α-Pt<sub>2</sub>Si
functional: r2SCAN
superconducting temperature at other mu star (0.10): 0.00 K
superconducting temperature at other mu star (0.16): 0.00 K

HfN<sub>2</sub>Sc (P4/mmm, tetragonal)
functional: r2SCAN
superconducting temperature at other mu star (0.10): 1.8 K
superconducting temperature at other mu star (0.16): 0.26 K